Computed values

ZrO2 in the tetragonal P42/nmc structure with Sr replacing 3.12% of the cations, charge-balanced by vacancies on 1.56% of the O sites, epitaxial constraint: polar phase (111), biaxial strain +2%, orientation of lowest energy for this phase, 1 SQS, Zr31SrO63 by HSE06 on r2SCAN+rVV10 geometries (remark: not checked against measurements; the tetragonal cell is distorted, and is tetragonal only on average) → highest filled level relative to the polar Pca21 film's (aligned at the anions) 0.07 eV, lowest empty level relative to the polar Pca21 film's (aligned at the anions) 0.24 eV
Hf0.5Zr0.5O2 in the tetragonal P42/nmc structure with Y replacing 6.25% of the cations, charge-balanced by vacancies on 1.56% of the O sites, epitaxial constraint: polar phase (001), biaxial strain -2%, orientation of lowest energy for this phase, 1 SQS, Hf15Zr15Y2O63 by HSE06 on r2SCAN+rVV10 geometries (remark: not checked against measurements) → highest filled level relative to the polar Pca21 film's (aligned at the anions) -0.04 eV, lowest empty level relative to the polar Pca21 film's (aligned at the anions) 0.74 eV
centrosymmetric orthorhombic (Pbcn) HfO2 with Ba dopants on 3.12% of the metal sites and dopant-compensating vacancies on 1.56% of the O sites, epitaxial constraint: polar phase (111), biaxial strain +3%, orientation of lowest energy for this phase, 1 SQS, Hf31BaO63 by HSE06 on r2SCAN+rVV10 geometries (remark: not checked against measurements) → highest filled level relative to the polar Pca21 film's (aligned at the anions) -0.14 eV, lowest empty level relative to the polar Pca21 film's (aligned at the anions) 0.00 eV
ferroelectric Pca21-phase Hf0.5Zr0.5O2 with uncompensated V_O (1.56% of O sites), epitaxial constraint: polar phase (001), biaxial strain -2%, orientation of lowest energy for this phase, 1 SQS, Hf16Zr16O63 by HSE06 on r2SCAN+rVV10 geometries (remark: not checked against measurements) → highest filled level relative to the polar Pca21 film's (aligned at the anions) 0.02 eV, lowest empty level relative to the polar Pca21 film's (aligned at the anions) -0.08 eV
antipolar orthorhombic Pbca HfO2 with a calcium cation fraction of 3.12% and a compensating oxygen-vacancy concentration of 1.56% of O sites, epitaxial constraint: polar phase (001), biaxial strain -1%, orientation of lowest energy for this phase, 1 SQS, Hf31CaO63 by HSE06 on r2SCAN+rVV10 geometries (remark: not checked against measurements) → highest filled level relative to the polar Pca21 film's (aligned at the anions) -0.10 eV, lowest empty level relative to the polar Pca21 film's (aligned at the anions) 0.10 eV
tetragonal (P42/nmc) ZrO2 doped with 6.25 at.% Ce (cation basis), epitaxial constraint: polar phase (111), biaxial strain +3%, orientation of lowest energy for this phase, 1 SQS, Zr30Ce2O64 by HSE06 on r2SCAN+rVV10 geometries (remark: not checked against measurements; the tetragonal cell is distorted, and is tetragonal only on average) → highest filled level relative to the polar Pca21 film's (aligned at the anions) -0.09 eV, lowest empty level relative to the polar Pca21 film's (aligned at the anions) -0.02 eV
antipolar orthorhombic Pbca Hf0.5Zr0.5O2 with a gallium cation fraction of 6.25% and a compensating oxygen-vacancy concentration of 1.56% of O sites, epitaxial constraint: polar phase (001), biaxial strain +1%, orientation of lowest energy for this phase, 1 SQS, Hf15Zr15Ga2O63 by HSE06 on r2SCAN+rVV10 geometries (remark: not checked against measurements) → highest filled level relative to the polar Pca21 film's (aligned at the anions) 0.00 eV, lowest empty level relative to the polar Pca21 film's (aligned at the anions) 0.16 eV
calcium-doped ZrO2, monoclinic P21/c polymorph, 3.12% cation-site substitution, 1.56% of O sites vacant as compensation, epitaxial constraint: polar phase (001), biaxial strain +3%, orientation of lowest energy for this phase, 1 SQS, Zr31CaO63 by HSE06 on r2SCAN+rVV10 geometries (remark: not checked against measurements) → highest filled level relative to the polar Pca21 film's (aligned at the anions) 0.01 eV, lowest empty level relative to the polar Pca21 film's (aligned at the anions) 0.26 eV
cerium-doped Hf0.5Zr0.5O2, orthorhombic, space group Pbcn (No. 60), 6.25% cation-site doping, epitaxial constraint: polar phase (111), biaxial strain +2%, orientation of lowest energy for this phase, 1 SQS, Hf15Zr15Ce2O64 by HSE06 on r2SCAN+rVV10 geometries (remark: not checked against measurements) → highest filled level relative to the polar Pca21 film's (aligned at the anions) -0.21 eV, lowest empty level relative to the polar Pca21 film's (aligned at the anions) -0.09 eV
antipolar orthorhombic Pbca HfO2 with an aluminum cation fraction of 6.25% and a compensating oxygen-vacancy concentration of 1.56% of O sites, epitaxial constraint: polar phase (111), biaxial strain +2%, orientation of lowest energy for this phase, 1 SQS, Hf30Al2O63 by HSE06 on r2SCAN+rVV10 geometries (remark: not checked against measurements) → highest filled level relative to the polar Pca21 film's (aligned at the anions) 0.02 eV, lowest empty level relative to the polar Pca21 film's (aligned at the anions) 0.18 eV
antipolar orthorhombic Pbca Hf0.5Zr0.5O2 with a lanthanum cation fraction of 6.25% and a compensating oxygen-vacancy concentration of 1.56% of O sites, epitaxial constraint: polar phase (111), biaxial strain -3%, orientation of lowest energy for this phase, 1 SQS, Hf15Zr15La2O63 by HSE06 on r2SCAN+rVV10 geometries (remark: not checked against measurements) → highest filled level relative to the polar Pca21 film's (aligned at the anions) 0.03 eV, lowest empty level relative to the polar Pca21 film's (aligned at the anions) -0.25 eV
orthorhombic Pbcn Hf0.5Zr0.5O2, epitaxial constraint: polar phase (001), biaxial strain -2%, orientation of lowest energy for this phase, 1 SQS, Hf16Zr16O64 by HSE06 on r2SCAN+rVV10 geometries (remark: not checked against measurements) → highest filled level relative to the polar Pca21 film's (aligned at the anions) -0.43 eV, lowest empty level relative to the polar Pca21 film's (aligned at the anions) 0.17 eV